crystal & system & functional & remark & ²H quadrupole coupling C_Q (eQV_zz/h) [MHz] & quadrupole asymmetry parameter η \\
\hline
amorphous InGaZnO4 with a low mass density of 4.75 g cm⁻³ & H atom (neighbours Ga at 1.62 Å (which has 3 O), Zn at 1.88 Å (3 O); nearest O at 2.55 and 2.59 Å) at an O vacancy holding two H (charge 0; as two H on metals; the missing O was bonded to 2 In, 1 Ga and 1 Zn; nearest metals In at 2.0 Å, Ga at 2.3 Å, In at 2.5 Å, Zn at 2.5 Å and Zn at 3.4 Å) & HSE06 on r2SCAN geometries & such values missed their lab check, which had only other elements; a learned potential made the glass & 0.068 & 0.20 \\